Simulation summary

| formula | case | method | remark | result |
|---|---|---|---|---|
| a Ga dangling bond (backed by three N) with added S near the interface of SiO2 on the polar faces of GaN | 0.7 Å into the GaN from interface 1, the Ga face, (0001), of GaN against SiO2 | HSE06 | one site in one model; a metastable level; a lower structure may be missing; the passivant doesn't stay bonded at the defect; the defect moves or rebonds away from this site; its rebonding leaves an atom further out short of a bond; its depth differs with its charge; this method missed its lab check | transition level above valence band of GaN (+5/+4) 2.13 eV |
| an N vacancy with added 2 H near the interface of Al2O3 on GaN(0001) | 1.5 Å into the GaN from interface 1, the Ga face, (0001), of GaN against Al2O3 | r2SCAN | one site in one model; a metastable level in HSE06; the passivant doesn't stay bonded at the defect; the defect moves or rebonds away from this site; includes a wider rearrangement of the stack; its depth differs with its charge; the same calculation in HSE06 missed its lab check | transition level above valence band of GaN (+3/+2) 2.05 eV |
| V_Ga near the interface of Al2SiO5 with the (0001) face of GaN | GaN side of interface 1, the Ga-face (0001) of GaN facing Al2SiO5, 3.5 Å in, 4 N neighbours | TASK | one site in one model; the same calculation in HSE06 missed its lab check | transition level above valence band of GaN (-2/-3) 1.92 eV |
| Ga vacancy near the interface of coherently strained Al0.25Ga0.75N on GaN(0001) | d = 1.6 Å from interface 1 into Al0.25Ga0.75N, the Ga face (0001) of GaN against Al0.25Ga0.75N, 4-fold N coordination | HSE06 | one site in one model; the defect moves or rebonds away from this site; this method missed its lab check | transition level above valence band of GaN (+3/0) 0.85 eV; transition level below conduction band of GaN (+3/0) 2.36 eV; transition level above valence band of Al0.25Ga0.75N (+3/0) 1.05 eV; transition level below conduction band of Al0.25Ga0.75N (+3/0) 2.67 eV |
| N vacancy near the interface of Si3N4 on the polar faces of GaN | d = 0.8 Å from interface 2 into GaN, (000-1) N-face of GaN abutting Si3N4, NN: 3 Ga + 1 Si | r2SCAN | one site in one model; a metastable level in HSE06; the same calculation in HSE06 missed its lab check | transition level above valence band of GaN (+1/0) 2.09 eV |